| formula | symmetry | method | density [g/cm³] | cohesive energy [eV/atom] |
|---|---|---|---|---|
| MgSnTeO6 | P4_2nm | r²SCAN | 5.98 | 4.53 |